Computed values

a-InGaZnO (In:Ga:Zn = 1:4:1), O atom (bonded to 1 In and 2 Ga at 1.87 to 2.24 Å), sample 2, generated by quenching, no defect introduced
functional: HSE06 on r²SCAN geometries
remark: such values missed their lab check; a learned potential made the glass
¹⁷O quadrupole coupling C_Q (eQV_zz/h): 4.95 MHz

EtSH adsorbed on α-cristobalite SiO2(101) with 4.9 Si-CH3 per nm², molecular adsorption, coverage 0.61 nm⁻²
functional: CCSD(T)-corrected RPA+rSE//r²SCAN+rVV10
remark: not checked against measurements
adsorption energy (negative if bound): -0.30 eV